Computed values

1. cubic MnFePd6 [Fm-3m, no. 225], +3% biaxial strain in the (001) plane: CHGNet 0.3.0 (machine-learned potential) volume 15.0 Å³ per atom
2. orthorhombic IrAgCuIn [Pmmm, no. 47]: PBEsol volume 15.3 Å³ per atom